DFT results

When C-on-Si substitution near the SiO₂/4H-SiC interface in polar-face model 3 (5.1 Å deep in a-SiO₂ on Si-face 4H-SiC (0001), interface 1, 4 O neighbours) is calculated with r2SCAN meta-GGA (remark: one site in one model; shallow levels aren't counted), the stable charge state across the 4H-SiC band gap is 0.00 e.